the aqueous half-reaction [Cu(C7H3NO4)(H2O)2] + e⁻ ⇌ [Cu(C7H3NO4)(H2O)]⁻ + H2O, ligand, in any protonation state: dipicolinate
functional: ωB97M-V/C-PCM//B3LYP-D4 with no outer waters and a literature proton hydration energy
remark: the same calculation in ωB97M-V/SMD missed its lab check
standard half-cell reduction potential versus SHE: 0.04 V

aqueous half-reaction [MoCl3(OH)2(H2O)]⁻ + H⁺ + e⁻ ⇌ [MoCl3(OH)(H2O)2]⁻
functional: r2SCAN-D4/SMD//B3LYP-D4 with no outer waters
remark: the same calculation in ωB97M-V/SMD missed its lab check; the method's mean absolute error on like measurements is 0.26 V
standard half-cell reduction potential versus SHE: -0.34 V

the aqueous half-reaction [Cu(C2O4)2(H2O)]²⁻ + e⁻ ⇌ [Cu(C2O4)2]³⁻ + H2O, ligand, in any protonation state: oxalate
functional: PBE0-D3(BJ)/SMD//B3LYP-D4 with no outer waters and a literature proton hydration energy
remark: the same calculation in ωB97M-V/SMD missed its lab check; the method's mean absolute error on like measurements is 0.38 V
standard half-cell reduction potential versus SHE: -0.64 V

aqueous half-reaction [MoOF3(OH)(H2O)]⁻ + e⁻ ⇌ [MoF3(OH)3]²⁻
functional: ωB97M-V/SMD//B3LYP-D4 with 12 explicit outer waters
remark: the method's mean absolute error on like measurements is 0.19 V; a species may have a lower form
standard half-cell reduction potential versus SHE: -0.56 V

the aqueous half-reaction [VOCl(OH)(H2O)3]⁺ + H⁺ + e⁻ ⇌ [VOCl(H2O)4]⁺
functional: r2SCAN-D4/SMD//B3LYP-D4 with 12 explicit outer waters
remark: the method's mean absolute error on like measurements is 0.30 V
standard half-cell reduction potential versus SHE: 0.77 V

2-electron reduction of aqueous [SbF2(OH)4]⁻ to [SbF2(OH)2]⁻ with uptake of 2 H⁺ and loss of 2 H2O
functional: ωB97M-V/SMD//B3LYP-D4 with 12 explicit outer waters plus a DLPNO-CCSD(T) correction found without them
remark: the method's mean absolute error on like measurements is 0.09 V
standard half-cell reduction potential versus SHE: 0.42 V

aqueous half-reaction [CrO2F2] + 2 H2O + 3 H⁺ + 3 e⁻ ⇌ [CrF2(OH)(H2O)3]
functional: PBE0-D3(BJ)/SMD//B3LYP-D4 with no outer waters
remark: the same calculation in ωB97M-V/SMD missed its lab check; the method's mean absolute error on like measurements is 0.38 V
standard half-cell reduction potential versus SHE: 1.55 V

aqueous half-reaction [WO(OH)4(H2O)]⁻ + H⁺ + e⁻ ⇌ [W(OH)5(H2O)]⁻
functional: ωB97M-V/C-PCM//B3LYP-D4 with no outer waters
remark: the same calculation in ωB97M-V/SMD missed its lab check
standard half-cell reduction potential versus SHE: -1.25 V

aqueous half-reaction [Ru(NH3)3(H2O)3]³⁺ + e⁻ ⇌ [Ru(NH3)3(H2O)3]²⁺
functional: r2SCAN-D4/SMD//B3LYP-D4 with 12 explicit outer waters
remark: the method's mean absolute error on like measurements is 0.30 V
standard half-cell reduction potential versus SHE: -0.04 V

the aqueous half-reaction [Au(OH)3(H2O)] + 2 H⁺ + 2 e⁻ ⇌ [Au(OH)(H2O)] + 2 H2O
functional: LC-ωPBE-D3(BJ)/SMD//B3LYP-D4 with no outer waters
remark: the same calculation in ωB97M-V/SMD missed its lab check; the method's mean absolute error on like measurements is 0.44 V
standard half-cell reduction potential versus SHE: 1.29 V

aqueous half-reaction [Ce(HO2)(H2O)7]³⁺ + e⁻ ⇌ [Ce(HO2)(H2O)6]²⁺ + H2O, ligand, in any protonation state: peroxide
functional: ωB97M-V/C-PCM//B3LYP-D4 with no outer waters and a literature proton hydration energy
remark: the same calculation in ωB97M-V/SMD missed its lab check
standard half-cell reduction potential versus SHE: 2.23 V

1e⁻/1H⁺ reduction of [VOCl2(H2O)3]⁺(aq) to [VCl2(OH)(H2O)3]⁺(aq)
functional: r2SCAN-D4/SMD//B3LYP-D4 with no outer waters
remark: the same calculation in ωB97M-V/SMD missed its lab check; the method's mean absolute error on like measurements is 0.26 V
standard half-cell reduction potential versus SHE: 0.53 V

aqueous half-reaction [RuO(H2O)5]²⁺ + H⁺ + e⁻ ⇌ [Ru(OH)(H2O)5]²⁺
functional: ωB97M-V/C-PCM//B3LYP-D4 with no outer waters
remark: the same calculation in ωB97M-V/SMD missed its lab check
standard half-cell reduction potential versus SHE: 1.37 V

aqueous half-reaction [Ru(OH)4(H2O)2] + e⁻ ⇌ [Ru(OH)4(H2O)2]⁻
functional: r2SCAN-D4/SMD//B3LYP-D4 with no outer waters and a literature proton hydration energy
remark: the same calculation in ωB97M-V/SMD missed its lab check; the method's mean absolute error on like measurements is 0.26 V
standard half-cell reduction potential versus SHE: -0.69 V

aqueous half-reaction [Ir(NH3)2(H2O)4]⁴⁺ + e⁻ ⇌ [Ir(NH3)2(H2O)4]³⁺
functional: LC-ωPBE-D3(BJ)/SMD//B3LYP-D4 with no outer waters and a literature proton hydration energy
remark: the same calculation in ωB97M-V/SMD missed its lab check; the method's mean absolute error on like measurements is 0.44 V
standard half-cell reduction potential versus SHE: 2.98 V

1e⁻/1H⁺ reduction of [V(OH)2(H2O)4]⁺(aq) to [V(OH)(H2O)5]⁺(aq)
functional: ωB97M-V/C-PCM//B3LYP-D4 with no outer waters
remark: the same calculation in ωB97M-V/SMD missed its lab check
standard half-cell reduction potential versus SHE: -0.30 V